We ran r2SCAN+rVV10 on Cu5Te2F (P-1, #2) and found that its theoretical band-gap energy is 0.00 eV.
We ran an optimally tuned hybrid with spin-orbit coupling on LiSrP (P63/mmc, #194) and found that its theoretical band-gap energy is 2.33 eV.
We ran r2SCAN+U on BaTmFe2O5 (Pmma, #51) (remark: 4f levels left out) and found that its theoretical band-gap energy is 1.36 eV.
When Co2Mn3SiO10(OH)2 (Pm, #6) is calculated with hybrid DFT (HSE06), the theoretical band-gap energy is 2.59 eV.
When PtO(NO3)2 (P21/c, #14) is calculated with HSE06+D3, the theoretical band-gap energy is 3.23 eV.
We ran r2SCAN+rVV10 on AuScTe3 (Cmcm, #63) and found that its theoretical band-gap energy is 0.00 eV.
We ran hybrid DFT (HSE06) on MgSO3·5H2O (P1, #1) and found that its theoretical band-gap energy is 6.37 eV.
When Y3CuO5 (P21/m, #11) is calculated with DFT (r2SCAN), the theoretical band-gap energy is 2.66 eV.